1. Au₃Ta₆N₂ (space group P3̄1m): DFT-r2SCAN V/N 15.4 Å^3/atom
2. Cu₉Sc₂Ba (space group R3̄m): DFT-r2SCAN volumetric mass density 7.08 g/cm^3, energy above the convex hull of competing phases 107 meV/atom, cohesive energy (E_coh) 3.82 eV per atom, DOS(EF) 0.59 per eV per atom
3. Cs₂Hg₂I₄Br₂·H₂O(102) (space group Pc): r2SCAN+rVV10 specific surface energy 0.19 J m⁻²
4. FeAs₃ (space group P2₁/c): DFT-r2SCAN total magnetic moment per atom 0.00 Bohr magnetons per atom
5. NaTaS2 (space group P-6m2): DFT-r2SCAN V/N 17.8 Å^3/atom
6. Sc₄Sb₃Te (space group Cmmm): r2SCAN+rVV10 elastic shear modulus 44 GPa, E-modulus 110 GPa
7. Ba3PS (space group P3m1): r2SCAN+rVV10 exfoliation energy normalised by in-plane area 35.4 meV Å⁻², exfoliation energy without dispersion correction 29.2 meV Å⁻²
8. RhLa₃C₄ (space group Immm): r2SCAN+rVV10 total magnetic moment per atom 0.00 Bohr magnetons per atom
9. Mo₈In₁₆O₄₇Se (space group Pm): r2SCANh V/N 12.5 Å^3/atom
10. SnMgP₂ (space group I4̄2d): DFT-r2SCAN V/N 25.0 Å^3/atom
11. LaB₃N₄ (space group P6̄2c): r2SCAN+rVV10 elastic shear modulus 164 GPa, E-modulus 404 GPa
12. PtRhTe3 (space group P63mc): r2SCAN+rVV10 exfoliation energy normalised by in-plane area 40.3 meV Å⁻², exfoliation energy without dispersion correction 17.0 meV Å⁻²